At the HISS level, O vacancy with added F near the amorphous La$_2$O$_3$/amorphous HfO$_2$ interface (within non-crystalline HfO$_2$, 0.5 Å from interface no. 1) (remark: one site in one model; shallow levels aren't counted) shows a stable charge across the gap of amorphous La2O3 of 1 e.